Simulation summary

Calculations on the (11-20) surface of KTl in P6_3/mmc (film 10.7 angstroms in thickness) with PET-OMat-S (machine-learned potential) yield a surface formation energy of 0.21 J/m².